Computed values

We ran ωB97X-D3(BJ) on the transition state of the gas-phase silylation Co(acac)2 + SiH4 → Co(SiH3)(acac) + Hacac (quartet path; Hacac: acetylacetone (enol), acac: acetylacetonate) and found that its d(H–O) of the forming bond is 1.21 Å and its Mayer's bond order for the nascent hydrogen-oxygen bond is 0.40.
When one Ru atom on free-standing monolayer 1H-MoS2 with two S vacancies, one in each face and as close as they can be, at 6% biaxial tension (where it lands) is calculated with r²SCAN+rVV10 (remark: this method missed its lab check), the distance from the sheet's mid-plane is 0.65 Å.
When a Ru atom occupying a Si lattice site (Ru_Si) in 4H-SiC (site 2b, first coordination shell 4 × C, average site–C distance 1.89 Å) is calculated with HSE06 hybrid DFT, the highest thermodynamically stable charge state is 1 e and the minimum stable charge state is -1 e.
We ran PBEsol on HSE06 geometries on Cd on Si's site in diamond cubic Si [Fd-3m] (charge +1, spin 3/2, about Td symmetry, nucleus: Si with 4 Si at 2.35 to 2.36 Å, 9.73 Å from the atom with the most spin, mean of 12 alike) and found that its net spin within the atom's Voronoi cell is 0.012 electrons.
When O3 adsorbed on GaN(0001), with OH on three in four of the top Ga atoms and H2O on the rest (coverage 0.95 per nm², intact) is calculated with RPBE-D3//r²SCAN+rVV10 (remark: not checked against measurements; the slab has an unscreened polarization field; the surface is metastable, as it has a lower form), the adsorption energy E_ads (negative = exothermic) is -0.21 eV.
We ran r²SCAN+rVV10 on rev-vdW-DF2 geometries on an ordered monolayer of the carboxylic acid C12H22O2 (R-COOH → RCOO* + H*, R = undec-10-enyl, H* on a surface anion) on bare α-Al2O3(0001) slab (remark: not checked against measurements; a small difference, which magnifies errors) and found that its grafting energy per additional molecule between grafting densities of 2.56 and 3.41 nm⁻² (negative = favourable) is -3.8 eV and its grafting energy per additional molecule between grafting densities of 3.41 and 5.11 nm⁻² (negative = favourable) is -2.9 eV.
When the gas-phase dissociative electron attachment e⁻ + AlCl2(dmp) → AlCl(dmp)⁻ + Cl (dmp: 3-dimethylaminopropyl) is calculated with r²SCAN-D4//ωB97X-D3(BJ) (remark: not checked against measurements), the thermochemical threshold at 0 K is 4.76 eV.
When wurtzite AlN alloyed with Mg and Ge at 25% and 25% of the cation sites, respectively (zero stress, one Al24Mg12Ge12N48 special quasirandom structure (SQS), single-domain) is calculated with DFT-LDA (remark: not checked against measurements), the elastic constant C11 is 328 GPa, the elastic constant C12 is 126 GPa, the elastic constant C13 is 101 GPa, the elastic constant C33 is 319 GPa and the elastic constant C44 is 95 GPa.
When the gas-phase dissociation SiMe3(NHSiMe3)⁺ → SiMe3⁺ + NHSiMe3 is calculated with ωB97M-V//ωB97X-D3(BJ) (remark: not checked against measurements), the 0 K dissociation energy is 2.81 eV.
We ran PBE0-D3(BJ)//ωB97X-D3(BJ) on I⁺ fragment ion production via e⁻ + GeOI → GeO + I⁺ + 2e⁻ in the gas phase (remark: not checked against measurements) and found that its thermochemical threshold at 0 K is 10.94 eV.
We ran r2SCAN meta-GGA on BaTiO3 [P4mm] (tetragonal perovskite structure, in shear on (010) along [001], other stresses relaxed) (remark: not checked against measurements; in r2SCAN the structure is unstable, or nearly so, even before it's strained; earlier instabilities weren't tested) and found that its γ_eng at τ_peak is 14.8 %.
We ran scalar-relativistic r²SCAN on a pair of neutral Cl and Fe atoms in vacuum (lowest-energy spin-unrestricted solution found) and found that its S² expectation value at an internuclear distance of 0.2 Å is 0.75, its S² expectation value at an internuclear distance of 0.25 Å is 0.77, its S² expectation value at an internuclear distance of 0.3 Å is 0.78, its S² expectation value at an internuclear distance of 0.35 Å is 0.76, its S² expectation value at an internuclear distance of 0.4 Å is 0.76 and its S² expectation value at an internuclear distance of 0.45 Å is 0.75.
When one Rh atom on free-standing pristine monolayer 1H-MoS2, at 4% biaxial tension is calculated with rev-vdW-DF2 on r²SCAN+rVV10 geometries (remark: not checked against measurements), the activation energy for penetration of the sheet from the site where it lands is 1.95 eV.
We ran r2SCAN meta-GGA on manganese on a nickel site at an antiphase domain boundary lying on (110) in NiAl [Pm-3m] (shift vector 1/2[1-11], laterally offset from the ideal fault structure) and found that its QTAIM charge of Mn in the site adjacent to the fault plane is -0.61 e, its distance between manganese and its closest atom, for Mn on the site nearest the fault plane is 2.526 Å, its net atomic charge of Mn from Bader analysis, far from the fault is -0.86 e, its Mn nearest-neighbour distance far from the fault plane is 2.54 Å and its ΔV_rel at a site remote from the fault plane is 4.5 Å³.
When dicarbonyl(cyclopentadienyl)(ethyl)ruthenium adsorbed on amorphous HfO2 surface bearing 6.7 OH groups per nm² (1.19 nm² of surface per supercell) is calculated with optB88-vdW//r²SCAN+rVV10 (remark: not checked against measurements; one patch of a glass that a learned potential made), the molecular adsorption energy, E(surface + molecule) − E(surface) − E(molecule) is -1.15 eV.
We ran r²SCAN with semicore states on an In atom (bonded to 5 O at 2.03 to 2.56 Å) in a-In–Ga–Zn–O with cation ratio In:Ga:Zn = 3:1:1 (non-defective cell, melt-quench realization 2) (remark: such values missed their lab check, which had only other elements; a learned potential made the glass) and found that its ¹¹⁵In nuclear quadrupole coupling constant (C_Q) is -294 MHz.
When Ti(N(CH3)2)2(NH3)Cl2 adsorbed on N/Ti-terminated TiN(100) is calculated with rev-vdW-DF2, the nearest surface N distance from adsorbate Ti is 2.02 Å, the minimum Ti-Ti bond length between adsorbate and surface is 2.98 Å, the nearest surface Ti distance from adsorbate N is 2.20 Å, the nearest surface Ti distance from adsorbate Cl is 2.51 Å, the longest titanium-nitrogen bond length in the adsorbate is 2.30 Å and the intra-adsorbate C–N bond length is 1.47 Å.
We ran LAK with a full core hole on r²SCAN geometries on an O atom (neighbours Zn at 1.85 Å (which has 3 O), Ga at 1.90 Å (4 O), In at 2.12 Å (3 O); 2.68 Å from the defect) at an O vacancy (charge 0; the missing O was bonded to 2 In and 1 Zn; nearest metals In at 2.1 Å, In at 2.2 Å, Zn at 2.5 Å, Zn at 2.8 Å and Zn at 3.6 Å) in amorphous InGaZnO4 of low density (4.75 g/cm³) (1 eV broadening, energy scale calibrated to ZnO's measured peak) (remark: such values missed their lab check; a learned potential made the glass) and found that its X-ray absorption onset E_onset at the O K edge (0.25 Mb criterion) is 531.36 eV, its centroid energy of the O K-edge absorption spectrum between 528 and 548 eV is 538.45 eV, its E_peak (O K-edge XAS, peak 1 of 3) is 534.6 eV, its energy of the 2nd of 3 maxima in the oxygen K-edge X-ray absorption spectrum is 537.9 eV and its position of the 3rd of 3 oxygen K-edge X-ray absorption peaks is 547.2 eV.
We ran HSE06 hybrid DFT on Nb on Mo's site in free-standing monolayer MoS2 (2H) under 2% biaxial compression (remark: such values missed their lab check) and found that its (0/−1) level relative to the valence band maximum is 0.59 eV, its (0/−1) level's depth below the conduction band minimum is 1.91 eV and its charge-state transition energy E(0/-1) on the absolute vacuum scale is -5.69 eV.
When an O vacancy in amorphous In-Ga-Zn oxide (In:Ga:Zn = 3:2:1) (mean over samples) is calculated with HSE06 (relaxed in HSE06) + transition-state theory with r²SCAN prefactors (remark: a learned potential made the glass; not checked against measurements), the Arrhenius activation energy of the defect diffusivity (q = +2, 100–400 °C) is 1.36 eV.
When the gas-phase dissociative electron attachment e⁻ + RhCp(N2) → RhCp⁻ + N2 is calculated with PBE0-D3(BJ)//ωB97X-D3(BJ) (remark: not checked against measurements; a ground state's spin is unsure), the thermochemical threshold at 0 K is 0.29 eV.
When Ge-substituted GaAs (F-43m, Ga-site dopant fraction 6.25%, dopant concentration 1.4×10²¹ cm⁻³) (periodically repeated neutral dopants, lattice constants fixed at the undoped r2SCAN values, no SOC) is calculated with r2SCAN meta-GGA (remark: the same calculation in HSE06 missed its lab check), the calculated doping-induced band gap change between the host-like band edges is -0.186 eV.
We ran ωB97X-D3(BJ) on the transition state of the gas-phase reaction Al(CH3)3 + HOSiH2OSiH2OH → Al(OSiH2OSiH2OH)(CH3)2 + CH4 (singlet path; second reactant: a molecular model of a pair of neighbouring silanols; surface modeled: silica) and found that its d(H–C) of the forming bond is 1.59 Å and its Mayer's bond order for the nascent hydrogen-carbon bond is 0.32.
We ran r²SCAN+rVV10//rev-vdW-DF2 on the reaction Al(CH2CHCH2)(N(CH3)2)2* → Al(N(CH3)2)2* + CH2CHCH2* on Al/Co-terminated CoAl(110) (remark: this method puts whole depositions too far uphill; the program warned about an electronic state; the slab's lower magnetic state isn't used) and found that its ΔE of reaction with adsorbates at infinite separation is -0.21 eV.
We ran ωB97M-V//ωB97X-D3(BJ) on the gas-phase dissociative ionization e⁻ + Si(OtBu)3 → Si(OtBu)2 + OtBu⁺ (rearranged) + 2 e⁻ (remark: not checked against measurements) and found that its thermochemical threshold at 0 K is 8.64 eV.
We ran optB88-vdW//rev-vdW-DF2 on CH3CHCH adsorbed on HfN(100) exposing both Hf and N atoms (remark: the same calculation in rev-vdW-DF2 missed its lab check; the program warned about an electronic state) and found that its reaction energy of formation from gaseous CH4 and gaseous H2 is 2.25 eV.
We ran one-shot HSE06 on r²SCAN+rVV10 orbitals and geometries on an unsupported MgO(210) film (NaCl structure, Fm-3m, 19 cation layers) (bare surfaces) (remark: not checked against measurements; the k-mesh can miss a band edge) and found that its IP (average of both sides) is 6.41 eV, its electron affinity χ (two-surface average) is 1.63 eV and its calculated band gap (counting any surface states) is 4.78 eV.
When the reaction Si-O + H2 → Si-H + H-O of one molecule with one Si-O bond in amorphous SiO2 with one OH group to six Si (modelled as Si36O75H6) (at one 1.61 Å bond picked as typical, with the attacked Si bonded to 4 O, and the leaving O to 2 Si at an angle of 134° to the bond, with the molecule beside it, before it reacts) is calculated with r²SCAN+rVV10 (remark: the glass is a bond-switching model), the Bader charge on Si at the site of attack is 3.27 e, the AIM charge on the departing oxygen atom is -1.63 e, the Bader charge of the molecule-derived attacking H is 0.03 e and the atoms-in-molecules (AIM) net charge of the transferred hydrogen is -0.02 e.
When the gas-phase protolysis Pt(MeCp)(CH3)3 + CH3CH(CH3)OH → Pt(CH3CH(CH3)O)(MeCp)(CH3)2 + CH4 is calculated with PBE0-D3(BJ)//ωB97X-D3(BJ) (remark: the same calculation in ωB97M-V missed its lab check on transition metals' reaction enthalpies), the enthalpy of reaction at 298 K is 25.9 kJ mol⁻¹.
When O atom loss from gaseous TaOF2 to form TaF2 is calculated with ωB97M-V//ωB97X-D3(BJ) (remark: not checked against measurements; a ground state's spin is unsure), the D_0 is 7.94 eV.
We ran r2SCAN meta-GGA on wurtzite GaN with Zn on 16.7% of the cation sites and Si on 16.7% of the cation sites (stress-free, one quasi-random Ga32Zn8Si8N48 cell, single domain) (remark: not checked against measurements) and found that its piezoelectric constant e33 is 0.67 C/m², its piezoelectric constant e31 is -0.38 C/m², its piezoelectric constant e15 is -0.27 C/m² and its e31,eff of a substrate-clamped thin film is -0.55 C/m².
We ran r²SCAN on r²SCAN+rVV10 geometries on a surface O atom (bonded to H and Zn, and to Al of the adsorbate; 0.7 Å above the adsorbate-free surface's top heavy atom) beside the adsorbed product of the step O-H* + AlCl3 → O-AlCl2* + HCl on hydroxylated (0001) slab of wurtzite ZnO (bridging OH: 5.6 nm⁻²) (adsorbed at an areal density of 0.92/nm²) (remark: the slab has an unscreened polarization field; the product may have lower forms) and found that its ground-state Bader charge of O is -1.43 e and its Bader charge of O with the core hole (hole charge included) is -0.86 e.